{"compound": "S jump via Si3+–O–Si4+ in Si(110)–SiO2 interface model C (crossing site 12, ∠Si–O–Si = 136°, strain ε = -0.1%)", "method": "PET-MAD (a learned potential)", "reaction energy of the hop [eV]": -0.158, "E_mig [eV]": 0.793}
{"compound": "Si(110)/SiO2 interface model A at -1.2% strain with N migrating along CH2-Si(IV)-CH2 around site 42 (CH2 substituted for both O atoms, Si-O-Si angles 164° and 121°)", "method": "HSE06", "reaction energy of the hop [eV]": -0.508, "E_mig [eV]": 3.39}
{"compound": "Ga hopping along Ge(for Si³⁺)-O-Si⁴⁺ at a Si(110)/SiO2 interface, model A (across 1: Si-O-Si 125°) at +1.0% strain with charge +1", "method": "PET-MAD (a learned potential)", "reaction energy of the hop [eV]": 1.34, "E_mig [eV]": 1.46}
{"compound": "Si hopping along Si²⁺-O-Si³⁺ at a Si(001)/SiO2 interface, model A (across 18: Si-O-Si 144°) at +0.7% strain", "method": "PET-MAD (a learned potential)", "reaction energy of the hop [eV]": 0.236, "E_mig [eV]": 0.66}
{"compound": "N hopping along Ge(for Si¹⁺)-B(for O)-Ge(for Si³⁺) at a Si(001)/SiO2 interface, model B (across 31: Si-O-Si 167°) at +8.5% strain", "method": "PET-MAD (a learned potential)", "reaction energy of the hop [eV]": -0.544, "E_mig [eV]": 1.74}
{"compound": "C jump along the O-Si⁴⁺-O unit at site 8, with Si-O-Si angles of 129° and 153°, in model A of the Si(110)/SiO2 interface strained by +3.2%", "method": "PET-MAD (a learned potential)", "reaction energy of the hop [eV]": -0.442, "E_mig [eV]": 1.81}
{"compound": "Ge jump along Si(0)–Si(III)–O in Si(001)/SiO2 interface model A (entry 25, d(Si–Si) = 2.34 Å, ∠Si–O–Si = 140°)", "method": "PET-MAD (a learned potential)", "reaction energy of the hop [eV]": -0.266, "E_mig [eV]": 1.38}
{"compound": "O hopping along Si⁰-Si²⁺-SiH2(for O) at a thick Si(001)/SiO2 interface, model F (entry 52: Si-Si 2.33 Å, Si-O-Si 155°)", "method": "PET-MAD (a learned potential)", "reaction energy of the hop [eV]": -0.375, "E_mig [eV]": 2.02}